r²SCAN run on SrCa3Si2 [Pmc2_1, orthorhombic] finished: elastic tensor component C11 = 73.7 GPa, elastic tensor component C12 = 31.3 GPa, elastic tensor component C13 = 20.2 GPa, elastic tensor component C22 = 67.9 GPa, elastic tensor component C23 = 21.1 GPa, elastic tensor component C33 = 61.0 GPa
r2SCAN+U run on AlVO3 [Pnma, orthorhombic] finished: elastic tensor component C44 = 134 GPa, elastic tensor component C55 = 120 GPa, elastic tensor component C66 = 158 GPa